Simulation summary

[MACE-MPA-0 (machine-learned potential)] RhNiZn2 (P4/mmm, tetragonal), Zn_Rh^{0}, supercell size: 32 atoms, reference: pure elements: defect formation energy = 0.85 eV
[SevenNet-0 (machine-learned potential)] Ba3Rh2O7 (I4/mmm), neutral O vacancy (site 2 of 3), 24-atom cell, from the pure elements: defect formation energy = 2.45 eV
[HSE06 hybrid DFT] RbAgBr3 (I4/m, tetragonal), V_Ag^{0} (site 2 of 2), supercell size: 30 atoms, reference: pure elements (remark: doubtful: it includes the strain energy of another functional's geometry): defect formation energy = 1.84 eV
[r2SCAN meta-GGA] Sn4SiGe3 (Pm), neutral Sn vacancy (site 8 of 8), 32-atom cell, from the pure elements (remark: doubtful: a label or description may not fit the structure that was computed): defect formation energy = 0.99 eV
[HSE06 hybrid DFT] NbWGeSi3 (P4mm, tetragonal), N_i^{0}, supercell size: 24 atoms, reference: pure elements (remark: doubtful: it includes the strain energy of another functional's geometry): defect formation energy = 2.92 eV
[PET-OMat-S (machine-learned potential)] Sr2NiCuP2 (P-6m2, hexagonal), P_i^{0}, supercell size: 24 atoms, reference: pure elements: defect formation energy = 0.82 eV
[PET-OMat-S (machine-learned potential)] In2AlN3 (P3m1, trigonal), V_Al^{0} (site 2 of 2), supercell size: 36 atoms, reference: pure elements: defect formation energy = 7.28 eV
[PET-OMAD-S (machine-learned potential)] La5Ag2Sn (I4/mcm), neutral La vacancy (14-fold site), 32-atom cell, from the pure elements: defect formation energy = 1.38 eV